Simulation summary

crystal, system, theory, remark, result
amorphous InGaZnO4, "Ga atom (neighbours O at 1.81, 1.86 and 1.88 Å; H at 1.58 Å; nearest metal Ga at 3.17 Å; 1.58 Å from the defect) at an O vacancy holding one H (charge +1; as H on metal; the missing O was bonded to 1 In, 1 Ga and 1 Zn; nearest metals Ga at 1.8 Å, Zn at 2.1 Å, In at 2.4 Å, Zn at 3.0 Å and Ga at 3.5 Å)", LAK ΔSCF on r2SCAN geometries, "not checked against measurements; a learned potential made the glass; includes a lasting rearrangement of the glass; without the cell's charged background, about 0.2 eV higher per unit of positive charge", Ga 2p XPS binding energy shift vs. the mean over Ga atoms in the defect-free film 0.36 eV
amorphous Ga2O3, "Ga atom (with a share of the trapped electrons; neighbours O at 1.84, 1.89 and 1.93 Å; nearest metal Ga at 2.49 Å; 1.61 Å from the defect) at an O vacancy (charge 0; the missing O was bonded to 3 Ga; nearest metals Ga at 1.6 Å, Ga at 1.6 Å, Ga at 3.0 Å, Ga at 3.1 Å and Ga at 3.8 Å)", LAK ΔSCF on r2SCAN geometries, not checked against measurements; a learned potential made the glass, Ga 2p XPS binding energy shift vs. the mean over Ga atoms in the defect-free film -0.43 eV
GaAs, "Na(Ga) center, charge -2, atom: Ga with 4 As at 2.39 to 2.48 Å, 4.0 Å from the defect", HSE06 ΔSCF on r2SCAN geometries, "such values missed their lab check, which had only other elements; one k-point can split like atoms by about 0.3 eV", Ga 2p core-electron binding energy shift (ΔCEBE) relative to the pristine lattice -0.55 eV